Computed values

Q: What does r2SCAN+rVV10 give for Y8As3PSe3 in #166?
A: The n(Y 4d) per atom summed over filled states is 2.1, the n(As 4s) per atom summed over filled states is 1.5, the centre of gravity of the occupied As 4s states with respect to the Fermi energy is -11.37 eV, the n(As 4p) per atom summed over filled states is 3.9, the centre of gravity of the occupied As 4p states with respect to the Fermi energy is -3.23 eV and the n(P 3p) per atom summed over filled states is 3.9.